Calculated properties

Compound & System & Functional & Remark & Stable charge across the gap of β-Ga2O3 [e] \\
\hline
Sn on Ga's site with added H near the interface of amorphous Al2O3 on β-Ga2O3(-201) & 7.0 Å into the β-Ga2O3 from interface 1 & HISS & one site in one model; shallow levels aren't counted; its depth differs with its charge & 2 \\